Task: estimate the DFT code (r2SCAN, Freysoldt) result for threefold-coordinated F next to Sc in HfO2 at Δμ(O) = −2.8 eV (remark: Fermi level 2 eV below the conduction edge).
Answer: defect formation energy -0.829 eV

Q: What does VASP (HSE06 single points, Freysoldt) give for defect complex of a threefold-coordinated vacancy and an adjacent scandium impurity in ZrO2 at Δμ(O) = −4.5 eV (remark: Fermi level 2 eV below the conduction edge)?
A: The defect formation energy is 1.01 eV.